DFT results

* rhombohedral Zn3Al2S6 (space group R3): r²SCAN density 3.23 g/cm³, energy above competing phases 25 meV/atom, cohesive energy 3.75 eV/atom
* tetragonal Ba2IrO4 (space group I4/mmm): r²SCAN density 8.19 g/cm³, energy above competing phases 14 meV/atom, cohesive energy 5.33 eV/atom, states at Fermi level 0.37 per eV per atom